First-principles data

Within r²SCAN+rVV10, hexagonal As3Mn7 (No. 186) is found to have a theoretical density of 6.35 g/cm³, a decomposition energy ΔEd (compound minus competing phases) of 102 meV per atom, a cohesive energy of 3.58 eV/atom and a density of states at the Fermi energy of 0.52 per eV per atom.
orthorhombic BRu4 (No. 57) was studied in r2SCAN meta-GGA, where its formation energy equals 0.00 eV/atom.
the tetragonal AuMg (116) surface (No. 141) was studied in r2SCAN meta-GGA, where its work function φ equals 3.97 eV.
Within HSE06 hybrid DFT, monoclinic Ca3NbO5 (No. 14) is found to have a calculated minimum direct energy gap of 2.18 eV and a theoretical density of 4.13 g/cm³.
Within r2SCAN meta-GGA, orthorhombic Se5Sr3Zr (No. 63) is found to have a calculated minimum direct energy gap of 0.47 eV.
monoclinic AgCuF6S (No. 4) was studied in r²SCAN+rVV10, where its magnetic moment per atom equals 0.00 μ_B/atom.
triclinic GaO2Si (No. 1) was studied in r2SCAN meta-GGA, where its V/N equals 16.5 A^3/atom.
Within r²SCAN+rVV10, monoclinic Bi2O7W (No. 9) is found to have a magnetic moment per atom of 0.00 μ_B/atom.
Within r2SCAN meta-GGA, TaNb2O5 (R-3) is found to have a formation energy of -2.67 eV/atom.
the tetragonal Al2FeRh (101) surface (No. 123) was studied in DFT (PBEsol), where its work function φ equals 4.31 eV.
Within r²SCAN+U+rVV10, monoclinic Cr2O11Si4 (No. 12) is found to have a formation energy of -2.72 eV/atom.
Within r2SCAN meta-GGA, Mn2Pt (Immm) is found to have a formation energy of -0.58 eV/atom.